Simulation summary

Crystal	Space group	System	Method	Remark	Result	experiment
LaTlSSe	P-6m2	-	GGA-PBEsol	-	electron effective mass 1.00 m_0	-
Mo-Co-Ni compound Mo3Co2Ni	P-6m2	-	DFT-LDA	doubtful: it includes the strain energy of another functional's geometry	ΔEf 0.16 eV per atom	-
barium lutetium silver oxide Ba2LuAgO4	P4/mmm	-	MACE-MPA-0+D3(BJ) (machine-learned potential)	-	average volume per atom 19.3 Å³ per atom	-
Cs2CdCl3I	I4mm	-	HSE06 hybrid DFT	-	calculated minimum vertical band gap 3.790 eV	-
Ga2SbTeSe3	Cm	-	HSE06 hybrid DFT	-	mean density of states in a window of roughly ±0.4 eV centred on EF 0.335 states/eV per atom	-
wurtzite MgSe	P63mc	+2% biaxial strain in the (0001) plane	RS-DDH	-	calculated minimum vertical band gap 3.996 eV	unstrained MgSe (zinc blende, F-43m): band gap 4.05 eV (300 K)
strontium zinc magnesium silicide Sr3ZnMg3Si2	P-62m	in the Sr3ZnAl3Si2 lattice	r2SCAN meta-GGA	-	average nearest-neighbor distance 2.891 Å; Mg-site bond length averaged over the 12 nearest neighbours 3.194 Å	-
Mg-Ru-Al compound Mg2RuAl	P63/mmc	-	GGA-PBEsol	-	bulk elastic modulus 90 GPa	-
barium magnesium arsenide Ba3Mg2As4	C2/m	-	r2SCAN meta-GGA	-	cell parameter a 17.21 Å; lattice constant b 4.582 Å; lattice parameter c 7.342 Å; crystal density 4.715 g/cm3; average nearest-neighbor distance 2.861 Å; lattice angle β of the conventional cell 112.3 °	-
Ta-Nb-W-Ru compound TaNbWRu3	Pm	-	GGA-PBEsol	without LO-TO splitting	highest-frequency Γ mode without LO–TO splitting 246 cm^-1	-
Cs2PoI6	I4/m	under biaxial strain of +4.5% in the (001) plane, other dimensions fixed	BLYP+D3	doubtful	elastic strain energy 21.70 meV per atom; avg. in-plane stress (+ = tension) 1.349 GPa	-
Mg-In-Zr-Cu compound MgInZr8Cu2	I4/mmm	-	HSE06 hybrid DFT	-	ΔEf -0.15 eV per atom	-
solid hydrogen peroxide (HO)	P41212	(110) plane strained biaxially by +0.8%	PET-OMat-S+D3(BJ) (machine-learned potential)	-	lowest ω_opt(Γ) (< 0 if imaginary) 101.4 cm^-1	-
ordered InTe0.5S0.5	Pmn21	-1% uniaxial deformation along [001]	GGA-PBEsol	doubtful: it relaxed to a cell whose proportions differ from the given one's by over 8%	elastic strain energy 0.681 meV per atom; uniaxial tensile stress (negative in compression) -0.794 GPa	-
magnesium zinc oxide Mg2ZnO3	P21/m	-	r2SCAN meta-GGA	-	average volume per atom 9.4 Å³ per atom	-
Al6PSb5	Pmm2	-	PET-OMat-S (machine-learned potential)	without LO-TO splitting	highest-frequency Γ mode without LO–TO splitting 393 cm^-1	-
Ta-Rh-Al compound TaRh2Al	P4/mmm	-	r2SCAN meta-GGA	-	average volume per atom 14.4 Å³ per atom	-
Mo-Ni-Al compound MoNi2Al	P4/mmm	-	PET-OMat-S (machine-learned potential)	without LO-TO splitting	highest-frequency Γ mode without LO–TO splitting 323 cm^-1	-
indium manganese vanadium bromide InMnVBr6	P312	-	PBEsol+SOC	-	mean density of states in a window of roughly ±0.2 eV centred on EF 0.581 states/eV per atom; maximum local spin moment 4.313 Bohr magnetons; maximum absolute m_orb over all atomic sites 0.047 Bohr magnetons	-
gallium aluminum arsenide Ga2AlAs3	P3m1	pressurized to 1 GPa	DFT-LDA	-	calculated minimum vertical band gap 0.707 eV	-
InB3N4	Cm	(001) plane strained biaxially by +0.5%	SevenNet-l3i5 (machine-learned potential)	-	elastic strain energy 0.543 meV per atom; avg. in-plane stress (+ = tension) 1.934 GPa	-
calcium gold copper germanide CaAuCuGe2	I-4m2	-	GGA-PBEsol	-	lowest ω_opt(Γ) (< 0 if imaginary) 24.39 cm^-1	-
epsilon-iron monosilicide	P213	-	DFT-LDA	-	average volume per atom 10.5 Å³ per atom	-
Ni-Pd-Sn compound Ni2PdSn	Cmcm	-	DFT-LDA	doubtful: it includes the strain energy of another functional's geometry	ΔEf -0.29 eV per atom	-